Simulation summary

Pb4SeTe3 (Cmmm) by r²SCAN -> volume 33.5 Å³ per atom
MoTaS3Se (#8) by LDA -> density of states within about 0.2 eV of the Fermi level 0.507 states/eV per atom
YF3 (P-3c1), (0001) surface, 6.9 Å film by GGA-PBEsol -> ionization energy 8.80 eV
Ta3TiMg3N8 (#166), neutral tantalum-on-magnesium antisite defect, 30 atoms/cell by r²SCAN -> mean outward shift of the defect site's first shell of neighbours -0.069 Å, largest shift of a host atom 0.113 Å